Simulation summary

Q: What does DFT (PBEsol) give for Ga₃PAsSb (Imm2) (uniaxial [001] strain of +1.2%) (remark: doubtful: the gap is so narrow that the bands may be inverted)?
A: The CBM effective mass is 0.03 m_e.